Calculated properties

pyrochlore Mn2In2O7
functional: r2SCAN+U
calculated E_gap: 1.78 eV

La3Ni4P4O2 (I4/mmm), interstitial B
functional: DFT (r2SCAN)
change in cell volume induced by one extra boron atom: 10.4 Å^3
change in total magnetization of the cell upon insertion of one B atom: 0.00 Bohr magnetons

Al5 Cu4 Ni1 (C2/m)
functional: DFT (r2SCAN)
ρ: 5.54 g cm⁻³
formation energy ΔEcp relative to the most competing phases: 31 meV per atom
atomisation energy per atom: 4.13 eV/atom
DOS(EF): 0.23 per eV per atom

ordered GeTe0.25Se0.75 (Pmn2_1)
functional: hybrid DFT (HSE06)
calculated minimum direct band gap: 0.96 eV
calculated Eg (with SOC): 0.81 eV

Fe1 Nb1 O4 (C2/m)
functional: DFT (r2SCAN)
net magnetic moment μ: 0.00 μ_B/atom

ordered ZnSe0.2S0.8 (I-4m2)
functional: DFT (r2SCAN)
electronic contribution to the dielectric constant from r2SCAN: 5.61

B1 O6 Sc3 (Cmc2_1)
functional: DFT (r2SCAN)
ΔEf: -3.51 eV/atom

Br2 C2 N2 O2 (P2_1/c)
functional: hybrid DFT (HSE06)
calculated E_gap: 3.59 eV

Ni3 Y4 Zn1 (Pm), (10-1) surface, spin-restricted
functional: DFT (r2SCAN)
E_surf: 1.13 J/m2

Be1 Ga2 S4 (I-4)
functional: DFT (r2SCAN)
ΔEf: -0.94 eV/atom

B4 Ge1 Ni10 O20 Sn1 (P2_1/m)
functional: r2SCAN+U
largest atom-resolved magnetic moment: 1.70 Bohr magnetons
magnetisation μ0M: 0.00 T
E(lowest non-FM order) − E(FM): -17 meV per magnetic atom

wolframite-type InVO4 (P2/c), ion: Cu, by: interstitial, directions: 1
functional: HSE06 (on a learned potential's structures, which DFT didn't relax again where its forces were small, with any size correction from that potential's own relaxations, and in HSE06's lattice)
remark: here with no correction for the supercell's size
HSE06-calculated migration energy Em of Cu_i along the easiest route: 0.496 eV